Simulation summary

formula	space group	method	remark	energy of mixing from AlSiO3 and AlSiS3 in the P-31m structure [meV/atom]
Al2Si2S3O3	P1, No. 1	HISS	doubtful: the cell and its end members may not have kept one structure	125.3